DFT results

MnNaRb₂O₄ (space group #11), Tc_Mn, on 1 of 4 sublattice sites; DFT (PBEsol) (remark: doubtful: the run may have ended in a false, metastable or unconverged electronic or spin state); total spin magnetic moment of the cell: 4 μB